Computed values

compound  symmetry  functional  ΔE<sub>f</sub> [eV atom⁻¹]
MgP<sub>2</sub>  Pna2<sub>1</sub>, no. 33  r2SCAN  -0.48